Computed values

With HSE06 on r2SCAN geometries, we obtain for an ordered alloy with B on 1 of 6 Al sites in AlN (P63mc) (wurtzite structure, neutral Al5BN6 cell of symmetry P31m, in shear on (10-10) along [-12-10], other stresses relaxed) (remark: not checked against measurements; earlier instabilities weren't tested) an ideal shear strength (estimated at r2SCAN's peak strain) of 21.1 GPa.